DFT (r2SCAN) run on ZnGeO3 (space group R-3), on the lattice of ZnHfO3 (remark: without LO-TO splitting) finished: highest Γ-point phonon frequency = 604 cm^-1
DFT-LDA run on GaCl (space group #12) (remark: without LO-TO splitting) finished: highest Γ-point phonon frequency = 314 cm^-1
DFT (r2SCAN) run on Zn4MgSe4Te (space group #44) (remark: without LO-TO splitting) finished: highest Γ-point phonon frequency = 328 cm^-1
DFT (PBEsol) run on Pt2ScYMg (space group #119), (001) plane strained biaxially by +1.5%, remaining dimensions unchanged (remark: without LO-TO splitting) finished: highest Γ-point phonon frequency = 332 cm^-1